crystal & symmetry & theory & ħω_p (intraband, unscreened) [eV] & minimum Drude plasma frequency over polarization directions [eV] & energy of the lowest plasmon mode [eV] & opaque-surface solar absorptance α$_{sol}$ [%] & luminous transmittance of a 10 nm thick film [%] & hyperbolic spectral bandwidth Δ(ħω) [eV] \\
\hline
YbMnSi & Pnma & r2SCAN & 1.20 & 1.11 & 15.18 & 52 & 28 & 0.00 \\